DFT results

| Compound | Symmetry | System | Functional | Result | observed |
|---|---|---|---|---|---|
| Ag2PtZn | No. 123 | - | DFT-PBEsol | density 12.75 g/cm³; mean distance to the nearest neighbour 2.721 Å; lattice constant a 3.295 Å; lattice constant c 5.712 Å; mean distance from the Ag site to its 10 nearest neighbours 2.758 Å | - |
| Al2SbBr | Cm | - | PBE+D3(BJ) | density 3.820 g/cm³; mean distance to the nearest neighbour 2.583 Å; lattice constant a 16.27 Å; lattice constant b 4.244 Å; lattice constant c 10.17 Å; β of the conventional cell 108.3 ° | - |
| Mg3PtSe2Te2 | No. 47 | - | DFT (r2SCAN) | density 6.231 g/cm³; mean distance to the nearest neighbour 2.763 Å; lattice constant a 4.032 Å; lattice constant b 5.626 Å; lattice constant c 8.003 Å; mean distance from the Pt site to its 6 nearest neighbours 2.733 Å | - |
| ZnHgAsBr | No. 160 | - | DFT-PBEsol | density 6.519 g/cm³; mean distance to the nearest neighbour 2.526 Å; lattice constant a 4.167 Å; lattice constant c 21.38 Å; mean distance from the Zn site to its 3 nearest neighbours 2.418 Å | - |
| Ta2O5 | No. 59 | - | DFT-PBEsol | density 7.606 g/cm³; lattice constant a 3.838 Å; lattice constant b 12.99 Å; lattice constant c 3.869 Å | Ta2O5 (phase not stated): density = 8.2 g/cm³ (printed as specific gravity) |
| Ba2TiWO6 | P4/mmm | - | DFT-PBE | density 7.540 g/cm³; mean distance to the nearest neighbour 2.177 Å; lattice constant a 4.040 Å; lattice constant c 8.129 Å; mean distance from the W site to its 6 nearest neighbours 2.019 Å | - |
| CdMnSeTe | No. 160 | collinear AFM, moments changing sign from one (0001) plane to the next | DFT-PBEsol | density 5.368 g/cm³; mean distance to the nearest neighbour 2.618 Å | - |
| zinc-blende GaAs | F-43m | +1.5% biaxial strain in the (001) plane | DFT (r2SCAN) | density 5.192 g/cm³; mean distance to the nearest neighbour 2.468 Å; shortest distance from Ga to its first shell of neighbours 2.468 Å; longest distance from Ga to its first shell of neighbours 2.468 Å; strain normal to the (001) plane -1.289 % | unstrained GaAs (zincblende, F-43m): density = 5.32 g/cm³ (300 K) |
| GaN | No. 194 | - | DFT-PBE | density 5.946 g/cm³; mean distance to the nearest neighbour 1.920 Å; lattice constant a 3.326 Å; lattice constant c 4.883 Å; mean distance from the Ga site to its 5 nearest neighbours 2.129 Å | GaN (zincblende, wurtzite): density = 6.1 g/cm³ (300 K) |
| Sr2Ag2CTe | No. 187 | - | DFT-PBEsol | density 6.141 g/cm³; mean distance to the nearest neighbour 2.726 Å; lattice constant a 4.422 Å; lattice constant c 8.471 Å; mean distance from the Sr site to its 6 nearest neighbours 3.071 Å | - |
| LuNi2Ge2 | I4/mmm | - | DFT-PBE | density 9.156 g/cm³; mean distance to the nearest neighbour 2.499 Å; lattice constant a 4.031 Å; lattice constant c 9.770 Å; mean distance from the Lu site to its 16 nearest neighbours 3.138 Å | - |
| ScP2S4Br | No. 123 | - | DFT (r2SCAN) | density 2.792 g/cm³; mean distance to the nearest neighbour 2.391 Å; lattice constant a 4.454 Å; lattice constant c 9.447 Å; mean distance from the Br site to its 2 nearest neighbours 2.496 Å | - |
| ZrWCu6 | No. 25 | - | DFT-PBE | density 9.911 g/cm³; mean distance to the nearest neighbour 2.578 Å; lattice constant a 4.323 Å; lattice constant b 5.726 Å; lattice constant c 4.442 Å; mean distance from the W site to its 12 nearest neighbours 2.656 Å | - |
| In2Ga2AlAs5 | C2 | - | DFT-PBEsol | density 5.155 g/cm³; mean distance to the nearest neighbour 2.497 Å; lattice constant a 5.827 Å; lattice constant b 29.25 Å; lattice constant c 5.826 Å; β of the conventional cell 90.05 ° | - |
| rutile NiF2 | P42/mnm | - | DFT-PBEsol | density 4.908 g/cm³; mean distance to the nearest neighbour 1.984 Å; lattice constant a 4.636 Å; lattice constant c 3.044 Å; mean distance from the Ni site to its 6 nearest neighbours 1.993 Å | density = 4.72 g/cm³ (pycnometry in benzene), a = 4.65, c = 3.08 Å (rutile) |
| ordered TiS0.25Se1.75 | No. 156 | - | r2SCAN+D3(BJ) | density 4.948 g/cm³; mean distance to the nearest neighbour 2.544 Å; lattice constant a 3.465 Å; lattice constant c 25.05 Å; mean distance from the Ti site to its 6 nearest neighbours 2.551 Å | - |
| LiBiSe2 | No. 160 | - | DFT-PBEsol | density 5.259 g/cm³; mean distance to the nearest neighbour 2.598 Å; lattice constant a 4.795 Å; lattice constant c 17.79 Å; mean distance from the Li site to its 4 nearest neighbours 2.730 Å | - |
| K2NaWF6 | Fm-3m | - | DFT-PBE | density 4.103 g/cm³; mean distance to the nearest neighbour 2.288 Å; lattice constant a 8.645 Å; mean distance from the W site to its 6 nearest neighbours 2.073 Å | - |
| NbGe2 | No. 139 | Immm starting geometry | DFT-PBE | density 7.993 g/cm³; mean distance to the nearest neighbour 2.780 Å; lattice constant a 3.398 Å; lattice constant c 8.568 Å; shortest distance from Nb to another atom 2.780 Å | NbGe2 (CrSi2 type, P6222): density = 8.295 g/cm³ (X-ray density) |
| CuInO2 | No. 156 | - | DFT-PBEsol | density 6.410 g/cm³; mean distance to the nearest neighbour 2.060 Å; lattice constant a 3.430 Å; lattice constant c 5.349 Å; mean distance from the In site to its 4 nearest neighbours 2.122 Å | - |
| NdZn2Si2 | No. 139 | - | DFT-PBEsol | density 6.367 g/cm³; mean distance to the nearest neighbour 2.557 Å; lattice constant a 4.070 Å; lattice constant c 10.43 Å; mean distance from the Zn site to its 4 nearest neighbours 2.489 Å | - |
| ZrSi2O6 | No. 21 | - | DFT (LDA) | density 2.656 g/cm³; mean distance to the nearest neighbour 1.651 Å; lattice constant a 5.156 Å; lattice constant b 9.865 Å; lattice constant c 5.983 Å; mean distance from the Zr site to its 4 nearest neighbours 1.939 Å | - |
| PtSiCSn | No. 156 | - | rev-vdW-DF2 | density 8.942 g/cm³; mean distance to the nearest neighbour 2.148 Å; lattice constant a 3.292 Å; lattice constant c 14.01 Å; mean distance from the Pt site to its first shell of neighbours 2.896 Å | - |
| Ga3PAs2 | No. 156 | - | DFT (LDA) | density 5.081 g/cm³; mean distance to the nearest neighbour 2.384 Å; lattice constant a 3.916 Å; lattice constant c 19.19 Å; mean distance from the Ga site to its 4 nearest neighbours 2.399 Å | - |